{"compound": "CaScIrO6", "space_group": "No. 163", "method": "DFT-r2SCAN", "magnitude of e²qQ/h at the Sc site [MHz]": 8.10, "maximum scandium nuclear quadrupole resonance (NQR) frequency [MHz]": 1.74, "principal component of the electric field gradient at the oxygen site [×10²¹ V/m²]": 5.86, "asymmetry parameter of the electric field gradient at O": 0.57, "magnitude of e²qQ/h at the O site [MHz]": 3.62, "maximum oxygen nuclear quadrupole resonance (NQR) frequency [MHz]": 1.03}
{"compound": "W2Mn3Fe", "space_group": "No. 194", "method": "DFT-r2SCAN", "avg. Bader charge (W) [e]": 0.11, "avg. Bader charge (Mn) [e]": 0.06, "avg. Bader charge (Fe) [e]": -0.39}
{"compound": "MgPd5In4", "space_group": "No. 123", "method": "DFT-r2SCAN", "ε′(633 nm)": -4.9, "optical dielectric constant (imaginary part, 633 nm)": 4.1}
{"compound": "LaZr2Ga2", "space_group": "No. 139", "method": "DFT-r2SCAN", "ε2^inter(3 eV)": 12, "ε2^inter(5 eV)": 7.3}